Simulation summary

PET-OMat-S (machine-learned potential) run on half-Heusler ErNiSb (space group F-43m), (110) surface, 6.6 Å film finished: surface energy = 1.24 J/m2
DFT-HSE06 run on orthorhombic Cd3S2Se (space group Fdd2, orthorhombic), Sb-on-Se substitution, site fraction 1/4 finished: computed widest gap near the Fermi level = 0.810 eV, computed gap between filled and empty levels = 0.000 eV
r2SCAN+rVV10 run on orthorhombic TiMo3Te8 (space group Pmm2, orthorhombic), neutral Te monovacancy (site 2 of 4), cell size N_atoms = 24 finished: density of states within about 0.4 eV of the Fermi level = 0.515 states/eV per atom
rev-vdW-DF2 run on MgHN (space group Ama2), (110) surface, 7.0 Å film finished: computed band gap = 2.02 eV